Compound	Space group	System	Theory	Remark	Result
Sc₃SiC	Pm3̄m	-	r²SCAN+rVV10	-	DOS near E_F (about ±0.4 eV) 0.420 states/eV per atom
CdHg₂S₃	Cmc2₁	-	DFT-HSE06	-	average volume per atom 25.8 Å³ per atom
SrMnNiGe₂	I4̄m2	-	PET-OMat-S (machine-learned potential)	-	bulk modulus 57 GPa
BaNi₃	R3̄m	-	DFT-PBEsol	-	DOS near E_F (about ±0.2 eV) 0.997 states/eV per atom; average band velocity magnitude at E_F 2.526 10⁵ m/s
VMo₂	C2/m	(001) surface, t_film = 13.1 Å	DFT-HSE06	doubtful: it includes the strain energy of another functional's geometry	surface energy 3.18 J m-2
ZrWCoSi₂	I4̄m2	-	rVV10	-	net spin moment 0.23 μB per atom
Cd₆Zn₂SSe₇	P3m1	neutral native S interstitial, 48-atom supercell, referenced to the pure elements	DFT-PBEsol	-	formation energy 0.90 eV
Ta₃WRu₂	P4/mmm	neutral Ta monovacancy (8-fold site), 24 atoms/cell	DFT-HSE06	-	DOS near E_F (about ±0.4 eV) 0.294 states/eV per atom
TlCuHfS₃	Cmcm	(110) surface, t_film = 7.1 Å	vdW-DF3-opt2	-	electron affinity (EA) 3.83 eV
MgCd₂Zn₅O₈	Pm	neutral O monovacancy (site 3 of 8), 32-atom supercell, referenced to the pure elements	DFT-r2SCAN	-	formation energy 2.15 eV
TiRu₅Si₄	P4/mmm	-	r²SCAN+SOC	doubtful: it includes the strain energy of another functional's geometry	ΔE_f -0.70 eV atom⁻¹
Ta₂NbSb	P4₂/mmc	neutral Nb-on-Ta antisite defect, 32-atom supercell, referenced to the pure elements	DFT-PBEsol	-	formation energy -0.26 eV